Calculated properties

Task: estimate the LAK on r²SCAN geometries result for an O atom (bonded to 3 In and 1 Ga at 2.11 to 2.19 Å) in InGaZnO4 in the amorphous state (no defects, quench #6) (remark: such values missed their lab check; a learned potential made the glass).
Answer: quadrupole coupling C_Q of ¹⁷O -1.34 MHz

Task: estimate the RPBE//r²SCAN+rVV10 result for the etch step (*O)3SiH + HF(g) + NH3(g) → (*O)3SiF + H2(g) + NH3(g) (HF replacing H, with NH3 as the proton's relay) on α-cristobalite SiO2(101) with 4.9 Si-H per nm² (1.63 nm² supercell) (remark: r2SCAN+rVV10 missed its lab check on barriers; a higher saddle may lie on the way; the saddle covers only a later part of the step; the saddle covers only part of the step).
Answer: reverse barrier (from the adsorbed products) 1.71 eV

Q: What does ωB97M-V//ωB97X-D3(BJ) give for the gas-phase dissociation SiMe3(tBu)⁺ → SiMe3⁺ + tBu (remark: not checked against measurements)?
A: The dissociation energy at 0 K is 1.40 eV.

Task: estimate the ωB97M-V//ωB97X-D3(BJ) result for the gas-phase dissociation CH2FCN⁺ → CH2F⁺ + CN (parent molecule: fluoroacetonitrile) (remark: not checked against measurements).
Answer: dissociation energy at 0 K 1.84 eV

Task: estimate the rev-vdW-DF2 result for the band of the antisymmetric deformation of SiH3 bonded to Si (4 modes per cell) at the reacting site after the step Si2H6(g) → SiH3* + SiH3* (at the two atoms of one dimer (bare Si and bare Si)) on otherwise H-covered Si(001)-2×1 (2.4 nm² cell) (remark: the product may have lower forms).
Answer: harmonic wavenumber (intensity-weighted mean) 905 cm-1

Task: estimate the harmonic transition-state theory on rev-vdW-DF2 result for the dissociation step *Ru(CH2CHCHCH2)(CO)3 → *Ru(CO)3 + *CH2CHCHCH2 on the (0001) facet of Ru (remark: this method missed its lab check on barriers).
Answer: log10 of the forward rate constant in s⁻¹ (200 °C) 9.9, log10 of the forward rate constant in s⁻¹ (300 °C) 10.5, log10 of the forward rate constant in s⁻¹ (400 °C) 10.9, log10 of the backward rate constant in s⁻¹ (300 °C, per site at unit coverages) 8.8 and log10 of the reaction probability per collision from the gas (300 °C) 0.0

Task: estimate the RPBE-D3//r²SCAN+rVV10 result for H2/AlN(10-10), clean surface (coverage 1.08 per nm², reacted: split into H (on N) and H (on Al), 1 H-H bond opened) (remark: not checked against measurements; other products may be lower).
Answer: reactive adsorption energy from the gas (negative if exothermic) -1.26 eV

Q: What does RPBE//r²SCAN+rVV10 give for the reaction Br(g) → Br(surface) on Au(100) + 11.9 Br/nm² (adsorbed on the bare surface) (surface unit cell of 1.34 nm²) (remark: r2SCAN+rVV10 missed its lab check; a rebuilt layer, which a real surface needn't reach)?
A: The mean reaction energy (from zero up to this coverage) is -1.49 eV.

Q: What does PBEsol give for Co solute at the Σ9(114)[1-10] STGB in fcc Rh (1.23 nm² per solute atom) (remark: the same calculation in r2SCAN missed its lab check)?
A: The segregation energy from a substitutional site in bulk Rh (negative if bound) (most stable site) is -0.18 eV.

Task: estimate the LAK on r²SCAN geometries result for a Ga atom (bonded to 5 O; 3.74 Å from the defect) at an O vacancy (charge +2; the missing O was bonded to 3 Ga; nearest metals Ga at 1.9 Å, Ga at 1.9 Å, Ga at 2.4 Å, Zn at 2.7 Å and Zn at 3.1 Å) in amorphous In-Ga-Zn-O (In:Ga:Zn = 1:3:2) (remark: such values missed their lab check; a learned potential made the glass).
Answer: quadrupole coupling C_Q of ⁷¹Ga 12.9 MHz

Q: What does PBEsol give for Tl in P63/mmc (r2SCAN structure)?
A: The mean Fermi velocity is 12.7 ×10⁵ m/s.

Q: What does r²SCAN-D4//PBE0-D3(BJ) give for the gas-phase reaction Hf(SiCl3)(NMe2)3 → Hf(NMe2)3 + SiCl3 (remark: not checked against measurements)?
A: The bond dissociation enthalpy at 298 K is 315.6 kJ/mol.

Q: What does one-shot HSE06 on r²SCAN+rVV10 orbitals and geometries give for a free-standing (111) film of 3 cation layers cut from non-polar orthorhombic (Pbcn) HfO2 (indexed on a 4.9 × 5.7 × 5.2 Å cell, bare) (remark: not checked against measurements; it may have no barrier to the lower form; only metastable; the k-mesh can miss a band edge)?
A: The electron affinity (from the bulk band edge, mean of both faces) is 1.99 eV.

Q: What does rev-vdW-DF2 on r²SCAN+rVV10 geometries give for the reaction Si-CH3 + HCl → Si-Cl + CH4 of one molecule with one Si-CH3 bond in amorphous hydrogenated silicon carbonitride (a-SiCN:H) containing 39 at.% hydrogen (Si36N22C28H54 model) (one representative site, d(Si–C) = 1.86 Å, attacked Si bound to 2 N + 2 C, leaving C to 3 H + 1 Si, ∠Si–C–X = 110°, 110°, 113°) (remark: the same calculation in r2SCAN+rVV10 missed its lab check on reaction energies; the glass is a bond-switching model)?
A: The reaction energy (from the free gas and the empty glass, with the by-product removed to the gas, negative if favourable) is -1.24 eV.

Task: estimate the r²SCAN + Boltzmann transport with electron-phonon scattering result for Ru2Al3 in I4/mmm (remark: this method missed its lab check on Hall coefficients for a constant mean free path; so anisotropic that a polycrystal's value can lie far from the mean).
Answer: ordinary weak-field Hall coefficient at 295 K (negative if electron-like) (field along a) 4.34 ×10⁻¹⁰ m³/C, ordinary weak-field Hall coefficient at 295 K (negative if electron-like) (field along c) 2.68 ×10⁻¹⁰ m³/C, ordinary weak-field Hall coefficient at 295 K (negative if electron-like) (averaged over directions) 3.79 ×10⁻¹⁰ m³/C and phonon-limited Hall mobility at 295 K (from the means over directions) 46 cm²/(V s)

Task: estimate the r²SCAN ΔSCF on r²SCAN+rVV10 geometries result for an F atom (in F3Mo; bonded to Mo; accepting an H bond from O; one of 3 alike) of the adsorbed product of the step O-H* + (O)2MoF4* → (O)3MoF3* + HF (earlier: MoF6 binds at O-H and loses F as HF, then the grafted group loses F as HF to another O-H) on hydroxylated α-Al2O3(0001) surface with 15.3 bridging OH groups per nm² (adsorbed at an areal density of 0.73/nm²) (remark: not checked against measurements; the product may have lower forms).
Answer: core-level F 1s binding-energy shift (relative to F bonded to Mo in gaseous MoF6) -4.93 eV, initial-state part of the F 1s shift (relative to F bonded to Mo in gaseous MoF6) -3.90 eV and final-state (screening) part of the F 1s shift (relative to F bonded to Mo in gaseous MoF6) -1.03 eV